{"compound": "delta′-NbN", "space_group": "P63/mmc", "system": "-1% biaxial strain in the (0001) plane", "method": "PET-OMat-S (machine-learned potential)", "lowest optical phonon frequency at Γ (imaginary shown as negative) [cm⁻¹]": 193.8}
{"compound": "gallium nitride (GaN)", "system": "biaxial ε_∥ = +2.4%, (10-10) plane", "method": "DFT (LDA)", "lowest optical phonon frequency at Γ (imaginary shown as negative) [cm⁻¹]": 135.8}